DFT results

Calculations on an O atom (bonded to 1 In, 2 Ga and 1 Zn; 2.82 Å from the defect) at an O vacancy (charge +2; the missing O was bonded to 2 In, 1 Ga and 1 Zn; nearest metals In at 2.3 Å, Zn at 2.4 Å, In at 2.4 Å, Ga at 2.7 Å and Zn at 3.2 Å) in InGaZnO4 (amorphous, quench rate = 3 K/ps) with LAK on r²SCAN geometries (remark: such values missed their lab check; a learned potential made the glass) yield a quadrupole coupling C_Q of ¹⁷O of -3.39 MHz.